Simulation summary

We ran optB86b-vdW on an antiparallel bilayer of H-WTe2 on HfS2 sliding from AbC AcA to AbC BaB stacking (sites lettered from the bottom, anions in capitals, strained to a common lattice) (remark: not checked against measurements) and found that its lattice constant a is 3.567 Å.
We ran optB86b-vdW on a bilayer of PtSSe (S-Pt-Se from the bottom) on GaS sliding from AbbA BcA to AbbA CaB stacking (sites lettered from the bottom, anions in capitals, strained to a common lattice) (remark: not checked against measurements) and found that its lattice constant a is 3.608 Å, its change in the electrostatic potential discontinuity, top-side minus bottom-side vacuum is 124.3 mV and its switchable vertical polarization in 2D (half the absolute difference in areal dipole density between the two states) is 0.550 pC/m.
We ran DFT (r2SCAN) on α-In2Se3-type monolayer Ga2Se2Te (Se-Ga-Se-Ga-Te, bottom to top) (relaxed from a polar start, fourfold metal below and sixfold above) (remark: not checked against measurements; another form is lower than the polar one) and found that its lattice constant a is 3.917 Å, its geometric thickness (between the outermost planes of atomic centers) is 6.41 Å, its vertical position of the middle anion relative to the mean of the two metal heights (positive up) is 0.381 Å, its out-of-plane dipole moment per unit area P_2D (positive upward) is -6.64 pC/m and its step in the planar-averaged electrostatic potential, upper vacuum minus lower is -0.750 V.
We ran optB86b-vdW on an antiparallel CdI2-type CaBr2 bilayer along the AbC AcB → AbC BaC sliding path (sites lettered from the bottom, anions in capitals) (remark: not checked against measurements) and found that its fixed lattice constant (a = a_monolayer) is 4.204 Å, its change in the electrostatic potential discontinuity, top-side minus bottom-side vacuum is 68.3 mV, its switchable vertical polarization in 2D (half the absolute difference in areal dipole density between the two states) is 0.302 pC/m, its 2D elastic tensor component C11 of one layer is 23.2 N/m and its 2D elastic tensor component C12 of one layer is 4.5 N/m.
We ran DFT (LDA) on 6L WS2 (AbA/CaC/AbA/BcB/CaC/AbA) (sites lettered from the bottom, anions in capitals) (remark: not checked against measurements) and found that its fixed lattice constant (a = a_monolayer) is 3.131 Å, its potential step (top vacuum minus bottom vacuum) is -236.3 mV and its out-of-plane dipole moment per unit area P_2D (positive upward) is -2.092 pC/m.
When a bilayer of GaSe-type In2SSe (S-In-In-Se from the bottom) sliding from AbbA BccB to AbbA CaaC stacking (sites lettered from the bottom, anions in capitals) is calculated with rev-vdW-DF2 (remark: not checked against measurements), the fixed lattice constant (a = a_monolayer) is 3.957 Å, the change in the electrostatic potential discontinuity, top-side minus bottom-side vacuum is -7.6 mV and the switchable vertical polarization in 2D (half the absolute difference in areal dipole density between the two states) is 0.033 pC/m.
We ran optB86b-vdW on a bilayer of HfSSe (Se-Hf-S from the bottom) on HfSSe (S-Hf-Se from the bottom) sliding from AbC AbC to AbC BcA stacking (sites lettered from the bottom, anions in capitals) (remark: not checked against measurements) and found that its fixed lattice constant (a = a_monolayer) is 3.669 Å.
We ran DFT (LDA) on ZrSSe over ZrSe2 (S, Zr and Se planes from the bottom up) under AbC AcB-to-AbC BaC sliding (sites lettered from the bottom, anions in capitals, strained to a common lattice) (remark: not checked against measurements) and found that its lattice constant a is 3.682 Å.